{"formula": "tetragonal Sb₃SiZr₂", "sg": "P-4m2", "xc": "r²SCAN", "ΔH_f [eV/atom]": -0.64}
{"formula": "orthorhombic K₂MgNa₂P₄Zn₃", "sg": "Fmm2", "xc": "LDA", "remark": "doubtful: it includes the strain energy of another functional's geometry", "ΔH_f [eV/atom]": -0.47}
{"formula": "BeZn2PbTe4", "sg": "P-42m", "xc": "r²SCAN+SOC", "ΔH_f [eV/atom]": -0.31}
{"formula": "Zr3W2AlC2", "sg": "P3m1", "xc": "r²SCAN", "ΔH_f [eV/atom]": -0.27}
{"formula": "rhombohedral MnTa₂V₃", "sg": "R-3m", "xc": "PET-OMat-S (machine-learned potential)", "ΔH_f [eV/atom]": -0.24}
{"formula": "InAlO3", "sg": "Pm-3m", "xc": "GGA-PBEsol", "ΔH_f [eV/atom]": -1.91}
{"formula": "monoclinic SSe₂Te₃Zn₆", "sg": "Pm", "xc": "GGA-PBEsol", "ΔH_f [eV/atom]": -0.53}
{"formula": "trigonal BaLi₂Se₂", "sg": "P-3m1", "xc": "PET-OMat-S+D3(BJ) (machine-learned potential)", "ΔH_f [eV/atom]": -1.58}